Simulation summary

| Compound | Symmetry | Case | Theory | Result |
|---|---|---|---|---|
| Cu₃SnO₄ | Pmm2, No. 25 | - | MACE-MPA-0 (machine-learned potential) | atomic volume 13.0 Å3/atom |
| TiTaFeCo | F-43m | -2% biaxial strain in the (001) plane | EAM (force field) | atomic volume 13.9 Å3/atom |
| L12 PbPd₃ | - | - | r²SCAN+rVV10 | spectral reflectance at 589 nm 69.60 %; refractive index n (λ = 589 nm) 3.255; 589 nm extinction coefficient 4.972; refractive index n (λ = 193 nm) 1.202; 193 nm extinction coefficient 1.826 |
| IrLiRbF₆ | P312, No. 149 | - | PBEsol | compression modulus 26 GPa |